Simulation summary

Formula; Space group; System; Method; Remark; Result
δ-AuSn; P6₃/mmc; +2.4% biaxial strain parallel to (0001), zero out-of-plane strain; r²SCAN; doubtful; total energy per atom referenced to zero strain 14.76 meV atom⁻¹
rhombohedral GaAl₃P₂Sb₂; R3m; [112̄0], [11̄00] shear strain component = +3.6%; r²SCAN; -; "total energy per atom referenced to zero strain 4.188 meV atom⁻¹; shear stress component 1.488 GPa"
orthorhombic Sr₂Bi₂O₇; Imma; uniaxial [001] strain of -0.8%; optB88-vdW; -; "total energy per atom referenced to zero strain 0.483 meV atom⁻¹; σ_uniaxial (tensile > 0) -1.205 GPa"
orthorhombic yttrium orthoaluminate (YAlO₃); Pnma; uniaxial [100] strain of +1.2%; rMS-RPBEl; -; "total energy per atom referenced to zero strain 0.983 meV atom⁻¹; σ_uniaxial (tensile > 0) 2.707 GPa"
InAl2P3; I-4m2; +2% biaxial strain in the (001) plane, other dimensions held; PBEsol; -; "total energy per atom referenced to zero strain 9.374 meV atom⁻¹; average in-plane stress (tensile positive) 3.291 GPa"
β-beryllium oxide; -; +1.2% isotropic strain within the (001) plane; Tersoff (force field); -; "total energy per atom referenced to zero strain 3.609 meV atom⁻¹; average in-plane stress (tensile positive) 5.543 GPa"
rhombohedral lithium niobate; R3c; +0.5% isotropic strain within the (0001) plane; PBEsol; -; "total energy per atom referenced to zero strain 0.222 meV atom⁻¹; average in-plane stress (tensile positive) 1.076 GPa"
Li7TaO6; R3; +2.4% biaxial strain in the (0001) plane; LDA; -; "total energy per atom referenced to zero strain 5.701 meV atom⁻¹; average in-plane stress (tensile positive) 4.118 GPa"
α-AgGaO2; R-3m; -1% uniaxial strain along [0001]; r²SCAN; -; "total energy per atom referenced to zero strain 1.620 meV atom⁻¹; σ_uniaxial (tensile > 0) -4.196 GPa"
tetragonal PbTe₂; I4/mcm; [110], [001] shear strain component = +2.25%; GFN1-xTB (tight binding); -; "total energy per atom referenced to zero strain 2.514 meV atom⁻¹; shear stress component 1.290 GPa"
perovskite YRuO₃; -; +0.8% isotropic strain within the (010) plane; MACE-MPA-0 (machine-learned potential); -; "total energy per atom referenced to zero strain 1.395 meV atom⁻¹; average in-plane stress (tensile positive) 2.379 GPa"
Hg2Cd2Se3Te; Pm; +1.5% biaxial strain in the (100) plane; Stillinger-Weber (force field); -; "total energy per atom referenced to zero strain 3.698 meV atom⁻¹; average in-plane stress (tensile positive) 1.328 GPa"